First-principles data

Formula & System & Method & Remark & Log10 of the reaction probability per collision from the gas (300 °C, if the layer doesn't block it) \\
\hline
the reaction Mo(CH2CHCH2)Cp(CO)2* → Mo(cyclo[CCHCHCHCH])(CH2CHCH2)(CO)2* + H* on Mo(110) precovered with 9.1 NH per nm² & 1.75 nm² cell & harmonic transition-state theory on RPBE//rev-vdW-DF2 & the layer has a lower arrangement that the search missed; the barrier may be too high, as the path starts above the reactants' lowest state; the layer rearranges into a higher form than its reference, and a lower one may exist; may be too fast, as any rise to the separated fragments isn't counted & -36.2 \\